DFT results

## α-cristobalite SiO2(101) with 4.9 single silanols per nm², band of the antisymmetric In-C stretch of CH3 bonded to In (one mode per cell) at the reacting site after the step Hf-O-H* + InMe3 → Hf-O-InMe2* + CH4 (earlier: HfCl4 binds at O-H and loses Cl as HCl, then H2O replaces the grafted group's Cl with OH, releasing HCl (three times)), 1.6 nm² cell
rev-vdW-DF2 results
remark: such values missed their lab check in r2SCAN+rVV10; the product may have lower forms
harmonic frequency: 519 cm⁻¹

## amorphous Si3N4 with 4.3 NH2/nm² and 4.3 NH/nm², band of the antisymmetric C-H stretch of CH3 bonded to N (the 2nd highest in wavenumber of 3 such; 4 modes per cell) at the reacting site after the step N-H* + Hf(NMe2)4 → N-Hf(NMe2)3* + HNMe2, 1.2 nm² per periodic cell
PBEsol results
remark: such values missed their lab check in r2SCAN+rVV10; one small patch, and a learned potential made the glass; the product may have lower forms
harmonic freq. (intensity-weighted avg.): 2968 cm⁻¹

## HfO2 in Pca21, #29, Si replacing Hf complexed with N replacing O (SiHf–NO), charge +3, at a 3-fold site of O, C1 symmetry, local vibrational mode: the highest of 2
RPBE at r2SCAN's lattice results
remark: its lab check passed, but had no case like this
harmonic vibrational frequency: 927 cm⁻¹

## bare Mo(110), band of the C-H stretch of CH3 bonded to Al and Mo (the lower in wavenumber of 2 such; one mode per cell) at the reacting site after the step AlMe3 → AlMe2* + Me*, 1.1 nm² cell
r2SCAN+rVV10 results
remark: such values missed their lab check in r2SCAN+rVV10; the product may have lower forms
harmonic frequency: 2717 cm⁻¹
anharmonic frequency (Morse estimate): 2586 cm⁻¹
harmonic band position after H → D exchange: 1981 cm⁻¹

## bare Ru(0001), band of the antisymmetric deformation of CH3 bonded to Ru and Si (the lower in wavenumber of 2 such; 2 modes per cell) at the reacting site before the step SiMe3* → SiMe2* + Me* (earlier: SiMe3(NMe2) dissociates at its bond to NMe2), 1.0 nm² cell
r2SCAN+rVV10 results
remark: such values missed their lab check in r2SCAN+rVV10
harmonic freq. (intensity-weighted avg.): 1328 cm⁻¹
harmonic band position after H → D exchange: 952 cm⁻¹

## Si(100)-(2×1) with 0.5 ML NH2 and 0.5 ML H (one of each on every dimer, NH2 all on one side of the row), loss peak (mostly the scissor of NH2 bonded to Si) in the infrared difference spectrum (after less before, reacting groups only, field normal to the surface, 20 cm-1 line width) of the step N-H* + Hf(NEtMe)4 → N-Hf(NEtMe)3* + HNEtMe, 1.2 nm² per periodic cell
r2SCAN+rVV10 results
remark: the product may have lower forms
harmonic frequency: 1569 cm⁻¹